Simulation summary

At the r²SCAN level, TiO2(001) surface [Pmmn] shows a surface energy of 0.08 J/m2. Experiment gives TiO2 (rutile, P42/mnm) a mean surface energy of 2.2 J/m² (anhydrous surface).